Simulation summary

Task: estimate the DFT-LDA result for rock-salt SnSb.
Answer: C44 17.82 GPa

Q: What does PET-MAD-S 1.6+D3(BJ) (machine-learned potential) give for tetragonal AlGa2As3 (space group I-4m2, No. 119)?
A: The C44 is 52.78 GPa.

Task: estimate the SevenNet-0 (machine-learned potential) result for rutile HfO2 (space group P42/mnm, No. 136).
Answer: C44 90.96 GPa

In experiments on AlScO3 (perovskite, Pnma), the longitudinal speed of sound is 10.08 km/s (isotropic aggregate) and the transverse speed of sound is 5.72 km/s (isotropic aggregate).
Q: What does SevenNet-l3i5+D3(BJ) (machine-learned potential) give for rhombohedral AlScO3 (space group R3c, No. 161)?
A: The C44 is 100.7 GPa, the Poisson's ratio from the Hill-averaged bulk and shear moduli is 0.282, the polycrystalline longitudinal sound velocity is 8.965 km/s, the polycrystalline shear wave velocity is 4.940 km/s and the Debye characteristic temperature from elastic data is 765.1 K.